At the ωB97M-V/SMD//B3LYP-D4 level, the aqueous cleavage of the Si-Ge bond of SiH2(OH)-GeH3 (a cluster model of SiGe) by water (helped by NH3) (3 further explicit waters, etchant at 1 mol/L, associative path) (remark: this method missed its lab check) shows a ΔGRC relative to isolated reactants (T = 25 °C) of 20.9 kJ/mol, a G_rel of the Si–O bond-forming, H-transfer transition state TS1 (25 °C, zero at separated reactants) of 49.0 kJ/mol, a Gibbs free energy of the first intermediate (adduct) relative to the separated reactants at 25 °C of 40.5 kJ/mol, a Gibbs free energy of TS2 (Si–Ge bond cleavage) relative to the separated reactants at 25 °C of 42.8 kJ/mol, a G(INT2) − G(separated reactants) at 25 °C (bond broken, new group on the center) of 4.4 kJ/mol and a ΔG‡ for H transfer via TS3 measured from the separated reactants at 25 °C of 21.6 kJ/mol.
According to DFT-r2SCAN, Cu_Zn at the S core of the 30° Shockley partial dislocation in ZnS (space group #216) (Burgers vector 1/6⟨112⟩, line along ⟨110⟩, glide plane (111), core structure: glide set, unreconstructed, one defect per 15.2 Å of line) (remark: this method missed its lab check in Si; includes the potential of a charged line, which depends on the cell) has a binding energy to the dislocation in charge state +1 (positive = attractive) of 1.52 eV and a binding energy to the dislocation in charge state -1 (positive = attractive) of -0.30 eV.
At the PBEsol ΔSCF on r2SCAN+rVV10 geometries level, a Si atom (in Cl3Si; bonded to 3 Cl, and to Zn of the surface) of the adsorbed product of the step Si2Cl6 → SiCl3* + SiCl3* (SiCl3 = trichlorosilyl) on bare wurtzite ZnO(10-10) surface (θ = 0.75 nm⁻²) (remark: not checked against measurements; the product may have lower forms) shows a Si 2p3/2 XPS chemical shift referenced to the Si atom bonded to Si and 3 Cl in the free Si2Cl6 molecule of -1.78 eV.
At the rev-vdW-DF2 level, Al–ligand bond scission in adsorbed Al(N(CH3)2)3F yielding surface-bound Al(N(CH3)2)2F and N(CH3)2 fragments on Al/Ru-terminated RuAl(110) (remark: this method missed its lab check) shows a forward barrier Ea,fwd, referenced to the adsorbed reactant of 0.22 eV.
At the r2SCAN ΔSCF on r2SCAN+rVV10 geometries level, a surface Si atom (bonded to Si and 4 Ti, and to Ti of the adsorbate; 0.1 Å below the adsorbate-free surface's top heavy atom; one of 2 alike) beside intact adsorbed TiF4 on pristine (001) facet of C54-type TiSi2 (θ = 0.64 nm⁻²) (remark: its lab check passed, but had no case like this; the thin slab distorts; the surface is metastable, as it has a lower form) shows a Si 2p3/2 BE (vs. EF, one-point calibration to experiment) of 98.90 eV, a ΔBE(Si 2p3/2) vs. the substrate peak of -0.07 eV, an initial-state component of the Si 2p3/2 binding energy shift with respect to the substrate line of 0.04 eV and a final-state term of ΔEB(Si 2p3/2) relative to the substrate peak of -0.11 eV.
According to r2SCAN ΔSCF on r2SCAN+rVV10 geometries, an Al atom (bonded to O and 2 C, and to O of the surface) of intact adsorbed AlMe2(OiPr) on fluorine-terminated (101) surface of α-cristobalite SiO2 with 4.9 F atoms/nm² (θ = 0.61 nm⁻²) (remark: its lab check passed, but had no case like this; its calibration, in a metal, may not carry over) has an Al 2p3/2 binding energy (referenced to the vacuum level of the adsorbate-free surface, calibrated to one measured line) of 80.00 eV.
According to BEEF-vdW on rescaled rev-vdW-DF2 geometries, the In_Ti defect 5.1 Å beneath the Si/Ti-terminated (0001) surface of Ti5Si3 (remark: the same calculation in rev-vdW-DF2 missed its lab check on pure metals) has a substitutional impurity formation energy (μ_In set by gaseous InH3 minus 3/2 H2, μ_Ti by bulk solid Ti) of -0.06 eV.
According to HSE06 ΔSCF on r2SCAN+rVV10 geometries, a C atom (bonded to 2 H, N and C) of intact adsorbed (3-aminopropyl)triethoxysilane on hydroxylated monoclinic ZrO2(-111) surface (4.5 bridging OH/nm²) (θ = 0.75 nm⁻²) (remark: its lab check passed, but had no case like this; a bond of the surface opens) has a C 1s binding energy (referenced to the vacuum level of the adsorbate-free surface, calibrated to one measured line) of 290.63 eV.